Simulation summary

r²SCAN run on alpha-Al2O3 (R-3c), interstitial As finished: dNN(As–O) at q = +3 = 1.76 Å, dNN(As–O) at q = +1 = 1.90 Å, dNN(As–O) at q = -1 = 1.80 Å
HSE run on ordered PbZr0.5Ti0.5O3 (#160), As at the Pb position, at the 3a Wyckoff position with 9 O nearest neighbours, average distance 2.77 Å (remark: this charge state isn't settled) finished: dNN(As–O) at q = -1 = 1.88 Å, arsenic displacement from the lattice site in the -1 charge state = 0.51 Å
HSE run on rutile stannic oxide (#136), As interstitial defect (remark: the guest may have taken a host atom's site) finished: dNN(As–O) at q = +3 = 1.74 Å
r²SCAN run on bixbyite indium sesquioxide, As at the O position finished: dNN(As–O) at q = +5 = 1.77 Å, arsenic displacement from the lattice site in the +5 charge state = 1.74 Å, dNN(As–O) at q = +4 = 1.79 Å, arsenic displacement from the lattice site in the +4 charge state = 1.79 Å, dNN(As–O) at q = +3 = 1.83 Å, arsenic displacement from the lattice site in the +3 charge state = 1.73 Å
DD-RSH-CAM run on bixbyite scandium(III) oxide, As at the Sc position, at the 8a Wyckoff position with 6 O nearest neighbours, average distance 2.12 Å finished: dNN(As–O) at q = +2 = 1.85 Å, arsenic displacement from the lattice site in the +2 charge state = 0.00 Å, dNN(As–O) at q = 0 = 1.84 Å, arsenic displacement from the lattice site in the 0 charge state = 0.31 Å
HSE run on hafnon (hafnium orthosilicate), As at the Hf position finished: dNN(As–O) at q = -2 = 2.15 Å, arsenic displacement from the lattice site in the -2 charge state = 0.00 Å, dNN(As–O) at q = -3 = 2.12 Å, arsenic displacement from the lattice site in the -3 charge state = 0.24 Å
DD-RSH-CAM run on tausonite (strontium titanium oxide), As at the Sr position finished: dNN(As–O) at q = +1 = 1.81 Å, arsenic displacement from the lattice site in the +1 charge state = 0.89 Å
HSE run on hexagonal germanium oxide, As at the Ge position finished: dNN(As–O) at q = +1 = 1.67 Å, arsenic displacement from the lattice site in the +1 charge state = 0.05 Å, dNN(As–O) at q = -1 = 1.77 Å, arsenic displacement from the lattice site in the -1 charge state = 0.26 Å
DD-RSH-CAM run on normal spinel magnesium aluminum oxide, As interstitial defect finished: dNN(As–O) at q = +5 = 1.80 Å, dNN(As–O) at q = +3 = 1.77 Å, dNN(As–O) at q = +1 = 1.79 Å, dNN(As–O) at q = 0 = 1.74 Å, dNN(As–O) at q = -1 = 1.82 Å
r²SCAN run on ZnInGaO4 (R3m), interstitial As finished: dNN(As–O) at q = +3 = 1.82 Å, dNN(As–O) at q = +1 = 1.88 Å
DD-RSH-CAM run on magnesia (#225), As at the Mg position finished: dNN(As–O) at q = +3 = 1.83 Å, arsenic displacement from the lattice site in the +3 charge state = 0.00 Å, dNN(As–O) at q = +1 = 2.11 Å, arsenic displacement from the lattice site in the +1 charge state = 0.01 Å, dNN(As–O) at q = 0 = 2.14 Å, arsenic displacement from the lattice site in the 0 charge state = 0.01 Å
HSE run on monoclinic zirconium oxide (#14), As at the Zr position finished: dNN(As–O) at q = +1 = 1.75 Å, arsenic displacement from the lattice site in the +1 charge state = 0.24 Å, dNN(As–O) at q = -1 = 1.82 Å, arsenic displacement from the lattice site in the -1 charge state = 0.42 Å